Calculated properties

When a free-standing Hf₀.₅Zr₀.₅O₂ slab (parent phase: antipolar orthorhombic Pbca, orientation: (100), cation layers: 6) (indexing cell: 10.0 × 5.2 × 5.1 Å, cation order: alternating Hf/Zr planes, H₂O coverage: 3 per 27 Å² cell on each face) is calculated with r2SCAN+rVV10 (remark: not checked against measurements), the mean q_Bader of H₂O at the surface (cation coordination number 0) is 0.00 e.